DFT results

| compound | space group | functional | remark | mixing enthalpy with respect to C2/c MgHgSe2 and C2/c CdHgSe2 [meV/atom] |
|---|---|---|---|---|
| MgCd3Hg4Se8 | C2, monoclinic | DFT-HSE06 | doubtful: it includes the strain energy of another functional's geometry | 0.386 |